First-principles data

| crystal | space group | system | functional | remark | effective mass of electrons [mₑ] | expt. |
|---|---|---|---|---|---|---|
| NaAgCl₂ | P3̄m1 | under biaxial strain of -0.75% in the (0001) plane | PBE | - | 0.40 | - |
| SrAs2O6 | P-31m | - | PBE | - | 0.46 | - |
| SnGeSi₂O₈ | Pmmm | - | PBEsol | - | 0.29 | - |
| YInSi₂O₇ | C2 | - | rSCAN | - | 0.47 | - |
| AuGaBr₄ | C2/m | in the AuInBr₄ lattice | PBE+D3(BJ) | - | 0.39 | - |
| RbBr₂F | P4/mmm | - | PBE | - | 0.39 | - |
| BaHfTi₂O₇ | Imma | - | r2SCAN | doubtful | 0.96 | - |
| Al3BN4 | P-43m | +3.6% biaxial strain in the (001) plane | PBEsol | - | 0.51 | - |
| β-Si3N4 | P63/m | -2% biaxial strain in the (10-10) plane | PBE | - | 0.69 | Si3N4 (amorphous): electron mass = 0.5 m_e (film, approximate value) |
| SnF₄ | I4/mmm | (001) in-plane biaxial strain of +1.6%, no out-of-plane cell relaxation | r2SCAN+D3(BJ) | - | 0.57 | - |
| Sc₂O₃ | R3̄c | 2 GPa | PBEsol | - | 1.58 | - |
| hexagonal BN | - | under biaxial strain of -1% in the (0001) plane | non-SCC DFTB+LJ (tight binding) | - | 0.55 | - |
| CaMg₂AsBi | P3m1 | - | r2SCAN | doubtful | 0.35 | - |
| Zn₂SiGeN₄ | Pc | under biaxial strain of -1% in the (001) plane | mBJ | - | 0.31 | - |
| Pb₂HfSnO₆ | C2/m | - | r2SCAN | - | 0.33 | - |
| LaScY₂O₆ | R3 | - | LDA | doubtful | 0.74 | - |
| CuAu-I AlInAs₂ | - | +1.6% uniaxial strain parallel to [110] | PBEsol+D3 | - | 0.06 | - |
| Cd₃HgZn₂S₆ | Cm | -1.2% uniaxial strain parallel to [100] | PBE | - | 0.11 | - |
| theta-Al₂O₃ | - | +1% uniaxial strain parallel to [001] | PBEsol | - | 0.37 | - |
| AlNO₄ | P6₃mc | - | PBEsol | - | 0.74 | - |
| YInN₂ | R3̄m | in the ScInN₂ lattice | TPSS | - | 0.52 | - |
| LiAgCO3 | Cc | - | PBE+D3(BJ) | - | 0.67 | - |
| La2YAl3O9 | Cmmm | - | PBE | - | 0.53 | - |
| WMo₃S₆Se₂ | Cm | 3 GPa | TASK | doubtful | 0.56 | - |
| K₃RbSeTe₄ | Imm2 | - | PBE | doubtful | 1.09 | - |
| Ba₂ZrTiO₆ | P4/mmm | +2.4% [100]/[001] shear strain | PBE | doubtful | 0.67 | - |
| In8Te2Se3S3 | P3m1 | - | r2SCAN+rVV10 | - | 0.12 | - |
| rock-salt SrTe | - | under biaxial strain of -1.6% in the (001) plane | LDA | doubtful | 0.31 | - |
| WMoS₂Se₂ | Pm | under biaxial strain of -1.5% in the (001) plane | rev-vdW-DF2 | doubtful | 0.52 | - |
| InSe | - | sheet | r2SCAN+SOC | - | 0.19 | - |
| CrAl3O6 | R3 | at 3 GPa | PBE | doubtful: the k-points may have missed a band edge, or a crossing of bands | 2.79 | - |
| SrCaHf₂O₆ | Fm3̄m | - | PBEsol | - | 0.48 | - |